Calculated properties

Dy3Cu7Si4 (C2/m)
functional: r2SCAN meta-GGA
density: 8.01 g/cm³
energy above competing phases: 39 meV/atom
states at Fermi level: 0.30 per eV per atom

ZnGaAlS₄ (I4̄, No. 82)
functional: r²SCAN+rVV10
density: 3.35 g/cm³
energy above competing phases: 12 meV/atom
cohesive energy: 4.00 eV/atom

arsenopyrite-type RuSbTe
functional: r²SCAN+rVV10
density: 8.80 g/cm³
energy above competing phases: 16 meV/atom
cohesive energy: 4.37 eV/atom
observed: density = 8.87 g/cm³ (arsenopyrite type, 298 K, X-ray density)

Hf₂ZrP (P4₂/n, No. 86)
functional: r2SCAN meta-GGA
density: 10.38 g/cm³
energy above competing phases: -13 meV/atom
cohesive energy: 6.35 eV/atom
states at Fermi level: 0.60 per eV per atom

ScRh₂Si (Cmcm, No. 63)
functional: r2SCAN meta-GGA
density: 7.77 g/cm³
energy above competing phases: 43 meV/atom
cohesive energy: 5.92 eV/atom
states at Fermi level: 0.43 per eV per atom

Mg₂Zr (C2/m, No. 12)
functional: r2SCAN meta-GGA
density: 3.46 g/cm³
energy above competing phases: 25 meV/atom
cohesive energy: 3.03 eV/atom
states at Fermi level: 0.65 per eV per atom

Ni₅SiB (Cc, No. 9)
functional: r2SCAN meta-GGA
density: 7.78 g/cm³
energy above competing phases: 70 meV/atom
cohesive energy: 5.18 eV/atom
states at Fermi level: 0.46 per eV per atom

MgNbFe4 (F-43m)
functional: r2SCAN meta-GGA
density: 6.98 g/cm³
energy above competing phases: 41 meV/atom
cohesive energy: 4.44 eV/atom
states at Fermi level: 0.33 per eV per atom

arsenopyrite-type FeAsSe
functional: r2SCAN meta-GGA
density: 7.34 g/cm³
cohesive energy: 3.59 eV/atom
observed: density = 7.24 g/cm³ (arsenopyrite type, 298 K, X-ray density)

BaBe₂N₂ (I4/mcm, No. 140)
functional: r2SCAN meta-GGA
density: 4.53 g/cm³
energy above competing phases: -109 meV/atom
cohesive energy: 4.99 eV/atom

Zr₅TiN₆ (C2/m, No. 12)
functional: r2SCAN meta-GGA
density: 6.97 g/cm³
energy above competing phases: 44 meV/atom
cohesive energy: 7.06 eV/atom
states at Fermi level: 0.36 per eV per atom

SrBi2 (Cmcm)
functional: r²SCAN+rVV10
density: 8.41 g/cm³
energy above competing phases: -10 meV/atom
cohesive energy: 3.07 eV/atom
states at Fermi level: 0.29 per eV per atom

ZrOsBe₄ (F4̄3m, No. 216)
functional: r2SCAN meta-GGA
density: 7.93 g/cm³
energy above competing phases: -116 meV/atom
cohesive energy: 5.30 eV/atom

SmPd₂Ga (Pnma, No. 62)
functional: r2SCAN meta-GGA
density: 9.58 g/cm³
energy above competing phases: -19 meV/atom
states at Fermi level: 0.48 per eV per atom

ordered CdTe₀.₈S₀.₂ (R3m, No. 160)
functional: r²SCAN+rVV10
density: 5.63 g/cm³
energy above competing phases: 31 meV/atom
cohesive energy: 2.51 eV/atom

zirconium(I) chloride (Fm3̄m, No. 225)
functional: r2SCAN meta-GGA
density: 5.80 g/cm³
cohesive energy: 3.89 eV/atom
states at Fermi level: 0.86 per eV per atom

NbBe₃ (R3̄m, No. 166)
functional: r2SCAN meta-GGA
density: 4.74 g/cm³
energy above competing phases: -39 meV/atom
cohesive energy: 4.72 eV/atom
states at Fermi level: 0.29 per eV per atom
observed: density = 4.726 g/cm³ (X-ray density)

CoNiSi (Pnma, No. 62), no spin
functional: r2SCAN meta-GGA
density: 7.73 g/cm³
cohesive energy: 5.06 eV/atom
states at Fermi level: 0.781 per eV per atom

Y₂Fe₁₇C₂ (C2/m, No. 12)
functional: r2SCAN meta-GGA
density: 7.08 g/cm³
energy above competing phases: 50 meV/atom
cohesive energy: 4.93 eV/atom
states at Fermi level: 0.47 per eV per atom

AuO (C2/m, No. 12)
functional: r²SCAN+rVV10
density: 11.86 g/cm³
energy above competing phases: 63 meV/atom
cohesive energy: 3.41 eV/atom

TlCuTe (P2₁/m, No. 11)
functional: r²SCAN+rVV10
density: 8.55 g/cm³
cohesive energy: 3.15 eV/atom

Sr3Ta2O8 (C2/c)
functional: r2SCAN meta-GGA
density: 6.29 g/cm³
energy above competing phases: 68 meV/atom
cohesive energy: 6.63 eV/atom

AgCd2AlSe2S2 (Cm)
functional: r²SCAN+rVV10
density: 4.93 g/cm³
energy above competing phases: 100 meV/atom
cohesive energy: 3.35 eV/atom

β-CsBiS2 (P21/c)
functional: r²SCAN+rVV10
density: 5.07 g/cm³
energy above competing phases: 31 meV/atom
cohesive energy: 3.26 eV/atom

zinc molybdenum oxide (P2/c, No. 13)
functional: r²SCAN+U
density: 5.72 g/cm³
energy above competing phases: -29 meV/atom
observed: ZnMoO4 (P-1): density = 4.34 g/cm³

Na₃InS₃ (C2/c, No. 15)
functional: r²SCAN+rVV10
density: 2.70 g/cm³
energy above competing phases: 17 meV/atom
cohesive energy: 3.36 eV/atom

Zr₂AuZn₁₆ (R3m, No. 160)
functional: r2SCAN meta-GGA
density: 8.39 g/cm³
energy above competing phases: -2 meV/atom
cohesive energy: 2.23 eV/atom
states at Fermi level: 0.22 per eV per atom

BaFeTeO₆ (P312, No. 149)
functional: r²SCAN+U
density: 5.14 g/cm³
energy above competing phases: 13 meV/atom

KGd₂CuS₄ (Cmcm, No. 63)
functional: r2SCAN meta-GGA
density: 4.86 g/cm³
energy above competing phases: -28 meV/atom
cohesive energy: 4.97 eV/atom

YCoGe (Pnma)
functional: r²SCAN+rVV10
density: 6.93 g/cm³
energy above competing phases: 22 meV/atom
cohesive energy: 5.11 eV/atom
states at Fermi level: 0.41 per eV per atom

LaNiZn (P6̄2m, No. 189), no spin
functional: r2SCAN meta-GGA
density: 7.38 g/cm³
cohesive energy: 3.70 eV/atom
states at Fermi level: 0.702 per eV per atom

Zn₁₆Se₁₅Br (Cm, No. 8)
functional: GGA-PBEsol
density: 5.24 g/cm³
energy above competing phases: 55 meV/atom
states at Fermi level: 0.12 per eV per atom